Calculated properties

Crystal & System & Functional & Remark & Peak absorption cross section at the oxygen K edge (1st peak out of 3) [Mb] & O K-edge XANES peak height (absolute cross section, 2nd of 3 peaks) [Mb] & Oxygen K-edge X-ray absorption cross section at peak 3 of 3 [Mb] \\
\hline
reduced-density amorphous InGaZnO4 (ρ = 5.53 g cm⁻³) & O atom (neighbours Zn at 1.98 Å (which has 4 O), In at 2.11 Å (6 O), In at 2.13 Å (6 O), Zn at 2.19 Å (5 O)), pristine, quenched model 1, 1 eV broadening, energies calibrated against the measured ZnO peak & r2SCAN with half a core hole & not checked against measurements; a learned potential made the glass & 0.77 & 0.74 & 1.29 \\